Simulation summary

ordered CoGe0.5Si0.5 in P21 (sheared by +5.4% between the [010] and [100] axes) was studied in PBE, where its calculated band-gap energy equals 0.00 eV. Within PBE, Mo6GaP in Pm-3 is found to have a calculated band-gap energy of 0.00 eV. h-boron nitride in P63/mmc ((0001) biaxial strain, ε = -3%) was studied in r2SCAN, where its calculated band-gap energy equals 4.42 eV. As measured, unstrained BN (hexagonal, P63/mmc) has a band gap of 6.4 eV (approximate). ordered Mg0.25Zn0.75S0.5Se0.5 in P3m1 (at 4 GPa) was studied in PBEsol, where its calculated band-gap energy equals 1.90 eV. ordered ScAl0.5Ga0.5O3 in R-3 (at 15 GPa) was studied in PBEsol, where its calculated band-gap energy equals 4.47 eV. Within PBE, WZ aluminum arsenide ((10-10) biaxial strain, ε = +1.2%) is found to have a calculated band-gap energy of 1.59 eV. When unstrained AlAs (F-43m) is measured, the band gap is 2.13 eV (indirect). Within LDA, HMnO2 in Pmn21 (remark: not the ground state) is found to have a calculated band-gap energy of 0.00 eV. Ba2CaTi3O9 in Amm2 was studied in LAK, where its calculated band-gap energy equals 2.77 eV. HfZrS4 in Pmmn was studied in PBE0, where its calculated band-gap energy equals 2.37 eV. Mg2SbSe2 in P63/mmc (constrained to the Mg2SbTe2 lattice) was studied in PBE+D3(BJ), where its calculated band-gap energy equals 0.00 eV. MnFePtNi in Pmmm (+2.4% axial strain in the [100] direction) was studied in WC, where its calculated band-gap energy equals 0.00 eV. Within HSE06@PBE, In2Si2O7 (indium disilicate) in C2/m (under biaxial strain of +2% in the (001) plane, other dimensions fixed) is found to have a calculated band-gap energy of 4.34 eV. Within PBE, β-molybdenum disilicide in P6222 (remark: doubtful: the gap is so narrow that the bands may be crossed or inverted) is found to have a calculated band-gap energy of 0.06 eV. NaLaZr2O6 in Amm2 was studied in HSE06@PBE, where its calculated band-gap energy equals 5.40 eV. rhombohedral aluminum carbide in R-3m ((0001) biaxial strain, ε = +1.6%) was studied in PW91, where its calculated band-gap energy equals 1.36 eV. In the lab, unstrained Al4C3 (R-3m) shows a band gap of 3.0 eV (approximate value). Within PBE0@PBE, HfSnO4 in Cmmm (uniaxially strained by +1% along [001], zero transverse strain) is found to have a calculated band-gap energy of 4.54 eV. Within HSEsol, TiO2 (titanium dioxide) in Pnma ((001) biaxial strain, ε = -4.5%) is found to have a calculated band-gap energy of 4.57 eV. Experiment gives unstrained TiO2 (phase not stated) a band gap of 3.0 eV (298 K). Within HSE06, a 2D sheet of VSe2 (vanadium diselenide) is found to have a calculated band-gap energy of 0.00 eV. Within HSE06@PBE, LaYAl2O6 in R32 (under biaxial strain of -2.4% in the (0001) plane, other dimensions fixed) is found to have a calculated band-gap energy of 6.49 eV. Within PBE+D3(BJ), CdSe (cadmium selenide) in P3221 (remark: doubtful) is found to have a calculated band-gap energy of 0.45 eV. Experimentally, CdSe (hexagonal, P63mc) has a band gap of 1.7 eV. Rb4GaVF12 in P-3m1 was studied in HSE06, where its calculated band-gap energy equals 2.79 eV. Within r2SCAN, Pd3Au3Sn2 in Pmm2 (at 12 GPa) is found to have a calculated band-gap energy of 0.00 eV. Within HSE06@PBE, RbTlBi2O4 in C2 (-2% uniaxial strain along [100]) is found to have a calculated band-gap energy of 3.14 eV. Within PBE+D2, ordered Ge0.25Si0.75O2 in Pmmm (at 15 GPa) is found to have a calculated band-gap energy of 4.60 eV.